Cl substituting for Al at the metastable form of the coincidence interface of Al-terminated θ-CuAl2(001) with Ta-terminated WC-type TaN(0001), one solute atom per 1.08 nm², matched at 3:15 surface cells, rotated by 15°, TaN strained by 0.1% and -3.7% by r2SCAN meta-GGA (remark: not checked against measurements; an idealized interface, with no sites tried inside the TaN; the clean interface may be only metastable; the fracture surfaces are metastable; the host has moments that may be an artifact; the conductor would break within itself first) => segregation energy at the TaN fracture surface relative to substitutional solute in bulk CuAl2 (negative if favourable) -5.06 eV
Cl substituting for Cu at the coincidence interface of Al-terminated θ-CuAl2(001) with Ti(0001), one solute atom per 1.08 nm², matched at 3:15 surface cells, rotated by 15°, Ti strained by 0.1% and -3.6% by r2SCAN meta-GGA (remark: not checked against measurements; an idealized interface, with no sites tried inside the Ti; the partner has distorted; the host has moments that may be an artifact; the interface was relaxed in a higher electronic state; the conductor would break within itself first) => free-surface segregation energy from a substitutional site in bulk CuAl2 (negative if bound) (solute on the Ti fracture surface) -5.01 eV